DFT results

Within r2SCAN-L, Ti6AuAs2 in P31m is found to have a N(E) within ~0.4 eV of E_F of 0.783 states/eV per atom.

Te substituting for Se in Sc5Se4 in I4/m (1 in 12) was studied in HISS, where its N(E) within ~0.4 eV of E_F equals 0.619 states/eV per atom.

An Al_B center in B27-titanium monoboride (1 in 16) was studied in LDA, where its N(E) within ~0.4 eV of E_F equals 0.559 states/eV per atom.

Within HSE06, Hf5Ga2Sb in Fmmm is found to have a N(E) within ~0.4 eV of E_F of 0.751 states/eV per atom.

O substituting for S in Sc2InS4 in I41/amd (1 in 16) was studied in HSE06, where its N(E) within ~0.4 eV of E_F equals 0.084 states/eV per atom.

V substituting for Nb in FeNbF6 in Fm-3m (1 in 4) was studied in r2SCAN (remark: doubtful: the run may have ended in a false, metastable or unconverged electronic or spin state), where its N(E) within ~0.4 eV of E_F equals 0.464 states/eV per atom, its near-E_F spin polarization equals -43.45 % and its total magnetization of the cell equals 16.82 μB.

Within r2SCAN, a neutral Ga-on-Co antisite in FeCo2Ga in P4/mmm (32-atom cell) is found to have a N(E) within ~0.4 eV of E_F of 0.383 states/eV per atom, a near-E_F spin polarization of -13.24 %, a total magnetization of the cell of 41.85 μB and a highest spin magnetic moment among all atomic sites of 3.032 μB.

Within r2SCAN, Hg substituting for Zn (next to 7 Cu, 1 Pt and 6 Zn) in PtCu2Zn3 in P-3m1 (1 in 18) is found to have a N(E) within ~0.4 eV of E_F of 0.275 states/eV per atom.